Mo(110)/w-Al0.67Sc0.33N(0001)/Mo(110) capacitor in short circuit, 8 cation planes thick, ordered alloy with zigzag chains of the rarer cation, bcc Mo strained to fit the film, single domain, with Mg in place of all the outermost cations at its top interface, polarized toward the top interface, planes counted from the interface that the polarization points away from
functional: r2SCAN+rVV10
remark: not checked against measurements; an interface reacted
layer-projected DOS at the Fermi energy, cation layer 1: 0.044 per eV per cation
layer-projected DOS at the Fermi energy, cation layer 2: 0.0049 per eV per cation
layer-projected DOS at the Fermi energy, cation layer 3: 0.00072 per eV per cation
layer-projected DOS at the Fermi energy, cation layer 4: 0.00014 per eV per cation
layer-projected DOS at the Fermi energy, cation layer 5: 0.00053 per eV per cation
layer-projected DOS at the Fermi energy, cation layer 6: 0.0014 per eV per cation